When Ti substituting for Ru in RuB2 [Pmmn] (1 in 8) is calculated with BEEF-vdW, the DOS within ~0.4 eV of EF is 0.244 states/eV per atom.
We ran rMS-RPBEl on an In atom occupying a Sn lattice site (In_Sn) in Zr5ZnSn3 [P63/mcm, No. 193] (1/12 substitution) and found that its DOS within ~0.4 eV of EF is 0.739 states/eV per atom.
When a Si atom occupying a Ge lattice site (Si_Ge) in YNi2GeP [I4mm, No. 107] (1/5 substitution) is calculated with hybrid DFT (HSE06), the DOS within ~0.4 eV of EF is 0.315 states/eV per atom.
We ran DFT (r2SCAN) on a Cd atom occupying an Al lattice site (Cd_Al) (site 1 of 2) in WRu4Al3 [I4/mmm, No. 139] (1/12 substitution) and found that its DOS within ~0.4 eV of EF is 0.398 states/eV per atom.
We ran hybrid DFT (HSE06) on a neutral Zr vacancy defect (Vac_Zr) (site 2 of 2) in Zr4SnC2Se [P-6m2, No. 187] (calculated in a cell of 32 atoms) (remark: doubtful) and found that its DOS within ~0.4 eV of EF is 0.220 states/eV per atom.
We ran DFT (PBEsol) on a Hf atom occupying a Sr lattice site (Hf_Sr) (14-fold site) in Sr5Al6 [P-6m2, No. 187] (1/20 substitution) and found that its DOS within ~0.4 eV of EF is 0.576 states/eV per atom.
We ran DFT-LDA on a Co atom occupying a Ru lattice site (Co_Ru) in Heusler NbRu2Al (1/16 substitution) (remark: doubtful) and found that its DOS within ~0.4 eV of EF is 0.263 states/eV per atom.
When SnMoSe4 [Cm] is calculated with DFT (r2SCAN), the DOS within ~0.4 eV of EF is 0.456 states/eV per atom.
When CrMnRh6 [P4/mmm, No. 123] is calculated with DFT (r2SCAN), the DOS within ~0.4 eV of EF is 1.017 states/eV per atom, the DOS spin polarization near EF is 27.57 % and the largest atomic spin magnetic moment is 3.595 μ_B.
We ran DFT (r2SCAN) on a Ga atom occupying a Zn lattice site (Ga_Zn) (site 2 of 3) in Ca5Zn3 [Fmmm, No. 69] (1/12 substitution) and found that its DOS within ~0.4 eV of EF is 0.811 states/eV per atom.
When a neutral Cu vacancy defect (Vac_Cu) (site 2 of 2) in YCuAl2 [C2/m, No. 12] (calculated in a cell of 36 atoms) is calculated with hybrid DFT (HSE06), the DOS within ~0.4 eV of EF is 0.443 states/eV per atom.
We ran hybrid DFT (HSE06) on YScCSe [P63mc, No. 186] and found that its DOS within ~0.4 eV of EF is 0.021 states/eV per atom.
When a Hg atom occupying an In lattice site (Hg_In) in AuInSn [F-43m, No. 216] (1/8 substitution) is calculated with r2SCAN+D3(BJ) (remark: doubtful), the DOS within ~0.4 eV of EF is 0.299 states/eV per atom.
We ran DFT-LDA on a W atom occupying a Ta lattice site (W_Ta) in TaNi9Sb2 [P4/mmm, No. 123] (1/4 substitution) and found that its DOS within ~0.4 eV of EF is 0.729 states/eV per atom.
When In8P7As [Pmmm, No. 47] is calculated with DFT-LDA, the DOS within ~0.4 eV of EF is 0.501 states/eV per atom.
When a neutral Rh vacancy defect (Vac_Rh) in YRhBi2 [P4/nmm, No. 129] (calculated in a cell of 32 atoms) is calculated with DFT (PBEsol), the DOS within ~0.4 eV of EF is 0.612 states/eV per atom.
When neutral Al on the Ta site (Al_Ta) in Ta2Ru5Al3 [P-1, No. 2] (calculated in a cell of 30 atoms) is calculated with hybrid DFT (HSE06), the DOS within ~0.4 eV of EF is 0.298 states/eV per atom.
When Co8NiB2Si4 [I-42m, No. 121] is calculated with HSEsol, the DOS within ~0.4 eV of EF is 0.433 states/eV per atom.
We ran r2SCAN-L on Mg3Pt3In2 [P63/mcm, No. 193] and found that its DOS within ~0.4 eV of EF is 0.357 states/eV per atom.
We ran DFT (PBEsol) on Pd substituting for Pt in Rh7Pt [Fm-3m] (1 in 4) and found that its DOS within ~0.4 eV of EF is 1.394 states/eV per atom.
When a neutral Rb vacancy in Rb2AgBr3Cl [Amm2] (28-atom cell) is calculated with rev-vdW-DF2, the DOS within ~0.4 eV of EF is 0.350 states/eV per atom.
We ran hybrid DFT (HSE06) on neutral vanadium on the Cr site (next to 1 Cr and 7 V) in V13Cr3 [Amm2, No. 38] (calculated in a cell of 32 atoms) and found that its DOS within ~0.4 eV of EF is 1.068 states/eV per atom.
We ran BEEF-vdW on Sn substituting for In (site 2 of 3) in Ni6AuIn4Bi [P-6m2] (1 in 12) and found that its DOS within ~0.4 eV of EF is 0.607 states/eV per atom.
We ran DFT (PBEsol) on a Zn atom occupying a W lattice site (Zn_W) in HfWSi [Pnma, No. 62] (1/8 substitution) and found that its DOS within ~0.4 eV of EF is 0.390 states/eV per atom.
We ran hybrid DFT (HSE06) on a Se atom occupying a Te lattice site (Se_Te) (4-fold site) in Hf3PTe3 [P21/m, No. 11] (1/12 substitution) and found that its DOS within ~0.4 eV of EF is 0.283 states/eV per atom.
We ran DFT (r2SCAN) on a Hg atom occupying an Al lattice site (Hg_Al) (12-fold site) in Au7Al5 [C2/m, No. 12] (1/15 substitution) and found that its DOS within ~0.4 eV of EF is 0.262 states/eV per atom.
We ran hybrid DFT (HSE06) on a neutral C vacancy in Sc8C3NS3 [R-3m] (30-atom cell) and found that its DOS within ~0.4 eV of EF is 0.300 states/eV per atom.
When an Au atom occupying an Ag lattice site (Au_Ag) (site 1 of 3) in Ag6Cu [I4/mmm, No. 139] (1/30 substitution) is calculated with DFT (PBEsol), the DOS within ~0.4 eV of EF is 0.265 states/eV per atom.
When neutral Al on the Fe site (Al_Fe) in Fe2Al3 [I4/mmm, No. 139] (calculated in a cell of 25 atoms) is calculated with DFT (PBEsol), the DOS within ~0.4 eV of EF is 0.608 states/eV per atom, the total magnetic moment per cell is 0.000 μ_B and the largest atomic spin magnetic moment is 0.000 μ_B.
We ran MS-PBEl on Ta2Nb4As3P3 [Cm, No. 8] and found that its DOS within ~0.4 eV of EF is 0.238 states/eV per atom.
We ran DFT (r2SCAN) on Zn substituting for Al (site 6 of 6) in CoCu3Al6 [P3m1] (1 in 18) and found that its DOS within ~0.4 eV of EF is 0.195 states/eV per atom.
When a Cu atom occupying a Ru lattice site (Cu_Ru) in marcasite-type RuN2 (1/8 substitution) is calculated with hybrid DFT (HSE06), the DOS within ~0.4 eV of EF is 0.202 states/eV per atom.